Calculated properties

When the Ca-Rh-Sn compound Ca₂RhSn₈ in P4/mmm is calculated with r2SCAN, the electrons per atom (filled shells, Rh 4d) is 8.5, the band centre from the Fermi level (filled shells, Rh 4d) is -2.86 eV, the electrons per atom (filled shells, Sn 5s) is 1.6, the band centre from the Fermi level (filled shells, Sn 5s) is -7.07 eV, the electrons per atom (filled shells, Sn 5p) is 2.7 and the band centre from the Fermi level (filled shells, Sn 5p) is -3.17 eV.
When Tl3ZnMn2F9 in P-3m1 is calculated with r²SCAN+U shifted to the HSE06 gap, the refractive index at long wavelengths is 1.78, the electronic permittivity is 3.18, the refractive index at 589 nm is 1.81, the birefringence at long wavelengths is 0.000, the birefringence at 589 nm is 0.000 and the Abbe number is 36.
We ran r2SCAN on magnesium platinum copper boride (Mg₂Pt₄Cu₂B) in I4/mmm and found that its nearest neighbours (Pt–B) is 2.06 Å, its nearest neighbours (Cu–B) is 2.07 Å and its nearest neighbours (Mg–Pt) is 2.79 Å.
We ran r²SCAN+rVV10 shifted to the HSE06 gap on C8H11ClCuN2O3S in P-1 and found that its refractive index at long wavelengths is 1.70, its electronic permittivity is 2.87, its refractive index at 589 nm is 1.72, its birefringence at long wavelengths is 0.187, its birefringence at 589 nm is 0.205 and its Abbe number is 43.